DFT results

1. tetragonal RbNdTa₂O₆ in No. 99: r2SCAN ΔHf -3.0 eV per atom
2. monoclinic CoCrZrO₅ in No. 9: r²SCAN+U ΔHf -2.4 eV per atom
3. trigonal Cu₆In in No. 156: r2SCAN ΔHf 0.0 eV per atom
4. rhombohedral ScTi₃Co₃Pd₉ in No. 166: r2SCAN ΔHf -0.5 eV per atom
5. tetragonal Nb₅Co₃ in No. 123: r2SCAN ΔHf -0.1 eV per atom
6. VB2O4 in P21/c: r²SCAN+U ΔHf -2.4 eV per atom
7. monoclinic RbDy₂AlO₅ in No. 3: r2SCAN ΔHf -3.3 eV per atom
8. monoclinic YPdRuO₅ in No. 12: r2SCAN ΔHf -1.6 eV per atom
9. monoclinic BiFeO₃ in No. 7: r²SCAN+U ΔHf -1.3 eV per atom
10. hexagonal ThNi₂Al₃ in No. 191: r2SCAN ΔHf -0.7 eV per atom
11. triclinic HfTi₃O₅ in No. 1: r²SCAN+U ΔHf -2.9 eV per atom
12. rhombohedral TlBiTeSe in No. 166: r²SCAN+rVV10 ΔHf -0.4 eV per atom